r2SCAN ΔSCF on r2SCAN+rVV10 geometries gives a surface Ti atom (bonded to 5 O, and to Cl of the adsorbate; 1.0 Å below the adsorbate-free surface's top heavy atom) beside reacted SiMe3Cl (split into C3H9Si (on O) and Cl (on Ti)) on clean (110) face of TiO₂ in the rutile structure (coverage 0.87 × 10¹⁴ cm⁻²) (remark: its lab check passed, but had no case like this; other products may be lower; less sure for a transition metal in a compound) an initial-state Ti 2p3/2 chemical shift referenced to the substrate signal of 0.18 eV.